{"compound": "interstitial H near the monoclinic ZrO2(001)/amorphous SiO2 interface", "system": "site in a-SiO2 at 0.9 Å from interface no. 1, bound to 1 O in the +1 state and to 1 Si in the -1 state", "method": "HSE06 hybrid DFT", "remark": "one site in one model; one charge is only metastable; the H stays a proton, with its electrons on the stack's own atoms; its depth differs with its charge; this method missed its lab check", "CTL (+1/0) relative to the m-ZrO2 VBM [eV]": 5.45, "(+1/0) charge transition level below the CBM of monoclinic ZrO2 [eV]": -0.24, "(+1/0) charge transition level above the a-SiO2 VBM [eV]": 5.99, "conduction band minimum of amorphous SiO2 minus the (+1/0) charge transition level [eV]": 1.49}